Calculations on tetragonal Zr3Si (I-4) with r2SCAN yield a ΔE_f of -0.57 eV/atom. Experiment gives Zr3Si (P42/n) a formation enthalpy of -52 kcal/mol, or -0.564 eV/atom (single crystal, 298.15 K).